r2SCAN meta-GGA run on trigonal Pd2Ge [P31m, No. 157], vanadium at the Pd position (11-fold site), 1 in 18 finished: cell parameter a = 6.655 Å, lattice constant c = 3.560 Å, average distance from the dopant site to its 11 nearest neighbors = 2.850 Å, relative change in volume per atom = 0.528 %
r2SCAN meta-GGA run on tetragonal LaOsGe3 [I4mm, No. 107], Sn at the Ge position (6-fold site), 3.7% Sn finished: cell parameter a = 4.464 Å, lattice constant c = 10.22 Å, average distance from the dopant site to its 2 nearest neighbors = 2.596 Å, relative change in volume per atom = 1.017 %
r2SCAN meta-GGA run on Mg4Pd2Ag3 [P-3m1], Cd substituting for Mg (next to 7 Ag, 4 Mg and 3 Pd), 1 in 16 finished: cell parameter a = 4.548 Å, lattice constant c = 8.530 Å, average distance from the dopant site to its 14 nearest neighbors = 3.017 Å, relative change in volume per atom = 0.298 %
r2SCAN meta-GGA run on tetragonal LaY2Pd9 [P4/mmm, No. 123], Sc at the Y position, 1 in 4 finished: cell parameter a = 4.119 Å, lattice constant c = 12.29 Å, average distance from the dopant site to its 12 nearest neighbors = 2.849 Å, relative change in volume per atom = -1.366 %
r2SCAN meta-GGA run on kesterite Cu2ZnSnSe4 [I-4, No. 82], Sc at the Sn position, 1 in 5 finished: cell parameter a = 5.695 Å, lattice constant c = 11.37 Å, average distance from the dopant site to its 4 nearest neighbors = 2.575 Å, relative change in volume per atom = -0.242 %
r2SCAN meta-GGA run on Ta2NbO6 [P42/mnm] finished: cell parameter a = 4.945 Å, lattice constant c = 8.693 Å, crystallographic density Dx = 8.604 g cm⁻³, average nearest-neighbor distance ⟨dNN⟩ = 2.019 Å, minimum distance between any two atoms = 1.984 Å
r2SCAN meta-GGA run on hexagonal ZrWN2 [P-6m2, No. 187], Ti at the Zr position, 1 in 8 finished: cell parameter a = 3.642 Å, lattice constant c = 4.395 Å, average distance from the dopant site to its 5 nearest neighbors = 2.043 Å, relative change in volume per atom = -1.433 %
r2SCAN meta-GGA run on tetragonal YTe2 [P4/nmm, No. 129] finished: cell parameter a = 4.450 Å, lattice constant c = 8.890 Å, crystallographic density Dx = 6.491 g cm⁻³, average nearest-neighbor distance ⟨dNN⟩ = 3.166 Å, minimum distance between any two atoms = 3.147 Å; vs measured: a = 4.291, c = 8.912 Å (Cu2Sb type)
r2SCAN meta-GGA run on tetragonal Ca2TaPt3Si4 [P-4m2, No. 115] finished: cell parameter a = 4.111 Å, lattice constant c = 10.59 Å
r2SCAN meta-GGA run on monoclinic Y2Ga2Se [C2/m, No. 12] finished: cell parameter a = 7.117 Å, b-axis lattice constant = 4.106 Å, lattice constant c = 7.996 Å, crystallographic density Dx = 5.897 g cm⁻³, average nearest-neighbor distance ⟨dNN⟩ = 2.750 Å, average distance between Se and its 6 nearest neighbours = 2.952 Å
r2SCAN meta-GGA run on tetragonal TaMoN [P4/nmm, No. 129], Ag at the Ta position, 1 in 8 finished: cell parameter a = 3.108 Å, lattice constant c = 7.756 Å, average distance from the dopant site to its 5 nearest neighbors = 2.462 Å, relative change in volume per atom = 1.242 %
r2SCAN meta-GGA run on hexagonal Pt2Si3 [P6_3/mmc, No. 194], Re at the Si position (4-fold site), 1 in 18 finished: cell parameter a = 3.889 Å, lattice constant c = 12.27 Å, average distance from the dopant site to its 4 nearest neighbors = 2.533 Å, relative change in volume per atom = 1.023 %
r2SCAN meta-GGA run on tetragonal Sr2ZrAlO6 [I4/mmm, No. 139], N at the O position, 1 in 18 finished: cell parameter a = 5.621 Å, lattice constant c = 7.941 Å, average distance from the dopant site to its 2 nearest neighbors = 2.072 Å, relative change in volume per atom = 0.591 %
r2SCAN meta-GGA run on D019 Fe3Ge, Ni at the Fe position, 16.7% Ni finished: cell parameter a = 5.147 Å, lattice constant c = 4.188 Å, average distance from the dopant site to its 12 nearest neighbors = 2.577 Å, relative change in volume per atom = -1.407 %
DFT (PBEsol) run on AgCu4Al2, (100) film, about 8 Å thick (on the ordered crystal's own axes) finished: cell parameter a = 3.010 Å, b-axis lattice constant = 19.93 Å, average nearest-neighbor distance ⟨dNN⟩ = 2.492 Å, separation of the outermost nuclei along the surface normal = 6.102 Å
r2SCAN meta-GGA run on triclinic Pb3CdSn2Se6 [P1, No. 1], Li at the Pb position (site 1 of 3), 1 in 6 finished: cell parameter a = 4.205 Å, b-axis lattice constant = 7.415 Å, lattice constant c = 11.23 Å, average distance from the dopant site to its 6 nearest neighbors = 2.969 Å, relative change in volume per atom = -3.498 %
r2SCAN meta-GGA run on Co2Al5 [P63/mmc] finished: cell parameter a = 7.613 Å, lattice constant c = 7.519 Å; vs measured: a = 7.672, c = 7.605 Å
r2SCAN meta-GGA run on SrTiF6 [Fm-3m] finished: cell parameter a = 8.581 Å
r2SCAN meta-GGA run on trigonal Y2C [P-3m1, No. 164] finished: cell parameter a = 3.598 Å, lattice constant c = 6.246 Å, crystallographic density Dx = 4.502 g cm⁻³, average nearest-neighbor distance ⟨dNN⟩ = 2.478 Å, minimum distance between any two atoms = 2.478 Å
HSE06 hybrid DFT run on monoclinic RbLaW2O8 [C2/m, No. 12], P at the O position (site 4 of 5), 1 in 16 finished: cell parameter a = 10.50 Å, b-axis lattice constant = 11.31 Å, lattice constant c = 7.748 Å, average distance from the impurity site to its closest neighbour = 2.256 Å, relative change in volume per atom = 4.418 %
HSE06 hybrid DFT run on orthorhombic ordered Mg0.5Cd0.5Te [Pmc2_1, No. 26], Se at the Te position (site 1 of 2), 3.12% Se finished: cell parameter a = 4.600 Å, b-axis lattice constant = 7.945 Å, lattice constant c = 7.511 Å, average distance from the dopant site to its 4 nearest neighbors = 2.659 Å, relative change in volume per atom = -0.715 %
r2SCAN meta-GGA run on KNaAl2Ge2 [P4mm], Si substituting for Ge (site 2 of 2), 6.25% Si finished: cell parameter a = 4.189 Å, lattice constant c = 8.111 Å, average distance from the dopant site to its 4 nearest neighbors = 2.554 Å, relative change in volume per atom = -0.198 %
r2SCAN meta-GGA run on Hf5Pd3 [P4/mmm], Pt substituting for Pd (site 1 of 2), 1 in 12 finished: cell parameter a = 3.269 Å, lattice constant c = 14.29 Å, average distance from the dopant site to its 8 nearest neighbors = 2.871 Å, relative change in volume per atom = -0.014 %
r2SCAN meta-GGA run on orthorhombic Ti6AuGa5 [Immm, No. 71] finished: cell parameter a = 3.968 Å, b-axis lattice constant = 7.936 Å, lattice constant c = 11.92 Å, crystallographic density Dx = 7.370 g cm⁻³, average nearest-neighbor distance ⟨dNN⟩ = 2.759 Å, minimum distance between any two atoms = 2.740 Å